First-principles data

Compound & System & Functional & Remark & Calculated mean Pb s-like gap-state energy above the VB edge [eV] & Calculated low-energy edge of the Pb s gap level, E − EV [eV] & Calculated maximum energy of the Pb s-like band in the gap above the valence band edge [eV] & Fractional occupation of the Pb s level in the band gap [%] & Pb localization of the in-gap Pb-s level [%] \\
\hline
lead-doped R3m InGaZnO4 with a dopant concentration of 1.4×10²¹ cm⁻³ (11.1% of the zinc sites) & host crystal with unmixed Ga and Zn layers at its undoped r2SCAN lattice constants, regularly spaced neutral dopants, without spin-orbit effects & LAK on r2SCAN geometries & not checked against measurements & 1.28 & 1.09 & 1.35 & 100 & 28 \\